Calculated properties

Formula & Symmetry & Theory & net spin moment [μ_B/atom] \\
\hline
Ti3Ta6C7Br2 & P3m1 & r2SCAN meta-GGA & 0.00 \\